DFT results

Cu_Mo substitution at the coincidence-site-lattice interface between tetragonal MoSi$_{2}$(110) and bcc Ta(110), area per solute 1.06 nm², surface cell ratio 3:7, relative rotation 24.7°, residual Ta strain 1.4% / -3.1% by RPBE (remark: not checked against measurements; an idealized interface, with no sites tried inside the Ta) → solute segregation energy to the energetically preferred site from a substitutional site in bulk MoSi$_{2}$ (negative if bound) -1.49 eV
Al substituting for Mo at the coincidence interface of tetragonal MoSi2(110) with Si-terminated 3C-SiC(111), substituting for Mo 1.4 Å from the interface plane, one solute atom per 0.71 nm², matched at 4:9 surface cells, rotated by 0.1°, SiC strained by -2% and -2.3% by r2SCAN (remark: not checked against measurements; an idealized interface, with no sites tried inside the SiC) → energy change on moving the solute from a substitutional site in bulk MoSi$_{2}$ to the segregation site -1.12 eV
Al on the Si site at the tetragonal MoSi$_{2}$(110)/Ti(0001) coincidence interface, solute at the most open Si position (substitutional), 0.71 nm² per solute, 4:9 matched surface cells, 0.1° in-plane twist, 2.8% and 2.5% strain on Ti by r2SCAN (remark: not checked against measurements; an idealized interface, with no sites tried inside the Ti; a lower structure may exist) → energy change on moving the solute from a substitutional site in bulk MoSi$_{2}$ to the segregation site 0.35 eV